Simulation summary

According to PET-MAD-S 1.6+D3(BJ) (machine-learned potential), cubic CuAg3Br4 [P-43m] has a ΔHf of -0.48 eV/atom.